HSE06 run on spinel zinc indate [Fd-3m, cubic], neutral interstitial F atom, simulation box of 28 atoms finished: computed gap between filled and empty levels = 0.000 eV
PBE run on trigonal Ti2HfSi3C6 [P31m, trigonal], C-site B (next to 3 Si and 1 Ti), dopant: B, 5.56% finished: computed gap between filled and empty levels = 0.293 eV
PBE run on cubic indium gallium arsenide (In3GaAs4) [P-43m, cubic] finished: computed gap between filled and empty levels = 0.000 eV
revTPSS run on rhombohedral In4PAs3 [R3m, rhombohedral], neutral As vacancy (site 3 of 3), simulation box of 32 atoms finished: computed gap between filled and empty levels = 0.000 eV